Calculated properties

Calculations on Mg5Ga2 (space group Ibam, no. 72) (structure optimized with r2SCAN, axes chosen so that b > a > c) with r2SCAN yield a ballistic conductance per area (across the (111) plane) of 0.480 ×10¹⁵ S/m².

With HSE06, we obtain for YNiC2 (space group Amm2, no. 38) (r²SCAN geometry, a < b < c setting) (remark: the lattice has imaginary phonons at 295 K in one or more functionals) a ballistic conductance per area (across the (001) plane) of 0.131 ×10¹⁵ S/m², a ballistic conductance per area (across the (100) plane) of 0.574 ×10¹⁵ S/m², a ballistic conductance per area (across the (010) plane) of 0.276 ×10¹⁵ S/m², a ballistic conductance per area (across the (110) plane) of 0.455 ×10¹⁵ S/m², a ballistic conductance per area (across the (101) plane) of 0.496 ×10¹⁵ S/m² and a ballistic conductance per area (across the (011) plane) of 0.233 ×10¹⁵ S/m².

With HSE06, we obtain for D022 NbPd3 (structure optimized with r2SCAN) a ballistic conductance per area (across the (001) plane) of 0.403 ×10¹⁵ S/m², a ballistic conductance per area (across the (100) plane) of 0.537 ×10¹⁵ S/m², a ballistic conductance per area (across the (110) plane) of 0.583 ×10¹⁵ S/m², a ballistic conductance per area (across the (101) plane) of 0.513 ×10¹⁵ S/m² and a ballistic conductance per area (across the (111) plane) of 0.565 ×10¹⁵ S/m².

Calculations on ScNiB4 (space group Pbam, no. 55) (structure optimized with r2SCAN, axes chosen so that b > a > c) with LAK yield a ballistic conductance per area (across the (001) plane) of 0.575 ×10¹⁵ S/m², a ballistic conductance per area (across the (100) plane) of 0.425 ×10¹⁵ S/m², a ballistic conductance per area (across the (010) plane) of 0.302 ×10¹⁵ S/m², a ballistic conductance per area (across the (110) plane) of 0.398 ×10¹⁵ S/m², a ballistic conductance per area (across the (101) plane) of 0.543 ×10¹⁵ S/m² and a ballistic conductance per area (across the (011) plane) of 0.562 ×10¹⁵ S/m².

Calculations on CaPtGe (space group Pnma, no. 62) (at the r2SCAN equilibrium geometry, lattice constants ordered b < a < c) with PBEsol yield a ballistic conductance per area (across the (001) plane) of 0.402 ×10¹⁵ S/m², a ballistic conductance per area (across the (100) plane) of 0.329 ×10¹⁵ S/m², a ballistic conductance per area (across the (010) plane) of 0.488 ×10¹⁵ S/m², a ballistic conductance per area (across the (110) plane) of 0.457 ×10¹⁵ S/m², a ballistic conductance per area (across the (101) plane) of 0.407 ×10¹⁵ S/m² and a ballistic conductance per area (across the (011) plane) of 0.481 ×10¹⁵ S/m².

Calculations on A15 Mo3Sn (space group Pm-3n) (r2SCAN structure) with HSE06 yield a ballistic conductance per area (across the (001) plane) of 0.761 ×10¹⁵ S/m², a ballistic conductance per area (across the (110) plane) of 0.749 ×10¹⁵ S/m² and a ballistic conductance per area (across the (111) plane) of 0.754 ×10¹⁵ S/m².

Calculations on Td-NbIrTe4 (r²SCAN geometry, a < b < c setting) with PBEsol (remark: without dispersion, so weakly bound layers or chains may lie too far apart) yield a ballistic conductance per area (across the (111) plane) of 0.0847 ×10¹⁵ S/m².

With r2SCAN, we obtain for ZrCu2Cd (space group Fm-3m, no. 225) (structure optimized with r2SCAN) a ballistic conductance per area (across the (001) plane) of 0.450 ×10¹⁵ S/m², a ballistic conductance per area (across the (110) plane) of 0.473 ×10¹⁵ S/m² and a ballistic conductance per area (across the (111) plane) of 0.491 ×10¹⁵ S/m².

Calculations on Ni2Ga (space group P63/mmc) (r2SCAN structure) with r2SCAN (remark: the lattice has imaginary phonons at 295 K in one or more functionals) yield a ballistic conductance per area (across the (0001) plane) of 0.453 ×10¹⁵ S/m², a ballistic conductance per area (across the (10-10) plane) of 0.745 ×10¹⁵ S/m², a ballistic conductance per area (across the (11-20) plane) of 0.719 ×10¹⁵ S/m² and a ballistic conductance per area (across the (10-11) plane) of 0.647 ×10¹⁵ S/m².

With PBEsol, we obtain for antiperovskite Sc3AlC (structure optimized with r2SCAN) (remark: its Fermi surface is small, so slight doping could change this greatly) a ballistic conductance per area (across the (001) plane) of 0.0428 ×10¹⁵ S/m², a ballistic conductance per area (across the (110) plane) of 0.0395 ×10¹⁵ S/m² and a ballistic conductance per area (across the (111) plane) of 0.0398 ×10¹⁵ S/m².

Calculations on LaCuSn (space group P63/mmc, no. 194) (structure optimized with r2SCAN) with r2SCAN yield a ballistic conductance per area (across the (0001) plane) of 0.0656 ×10¹⁵ S/m², a ballistic conductance per area (across the (10-10) plane) of 0.131 ×10¹⁵ S/m², a ballistic conductance per area (across the (11-20) plane) of 0.134 ×10¹⁵ S/m² and a ballistic conductance per area (across the (10-11) plane) of 0.125 ×10¹⁵ S/m².

With r2SCAN + SOC, we obtain for MoB (space group I41/amd, no. 141) (structure optimized with r2SCAN) a ballistic conductance per area (across the (001) plane) of 0.580 ×10¹⁵ S/m², a ballistic conductance per area (across the (100) plane) of 0.776 ×10¹⁵ S/m², a ballistic conductance per area (across the (110) plane) of 0.754 ×10¹⁵ S/m², a ballistic conductance per area (across the (101) plane) of 0.773 ×10¹⁵ S/m² and a ballistic conductance per area (across the (111) plane) of 0.752 ×10¹⁵ S/m².